DFT (PBEsol) gives ordered Si1.5Ge0.5C (Cc) ((001) plane strained biaxially by -1.2%) a strain energy per atom of 5.346 meV/atom and an average in-plane normal stress (+ tensile, − compressive) of -5.065 GPa.
DFT-LDA predicts that Sr2CuO2I2 (I4/mmm) (-2.4% uniaxial strain along [110]) has a strain energy per atom of 5.027 meV/atom.